Simulation summary

Formula  System  Method  f-projected spin magnetization within the atom's PAW sphere [electrons]
monoclinic zirconia  O-site vacancy adjacent to a Sr-for-Zr substitution, charge -1, spin 1/2, on the O site with 3 Zr at a mean 2.09 Å, about C1 symmetry, nucleus: Sr with 6 O at 2.29 to 2.53 Å, part of the defect, 3.78 Å from the atom with the most spin  HSE06 hybrid DFT  0.002